r2SCAN run on AuIn2 in Pnma, -3% biaxial strain in the (001) plane, other dimensions held finished: DOS within ~0.4 eV of EF = 0.350 states/eV per atom, strain energy per atom = 20.19 meV atom⁻¹, average in-plane stress (tensile positive) = -5.190 GPa
EAM (force field) run on tetragonal CuAl8 in No. 139, +1% (001) biaxial strain finished: strain energy per atom = 0.747 meV atom⁻¹, average in-plane stress (tensile positive) = 0.779 GPa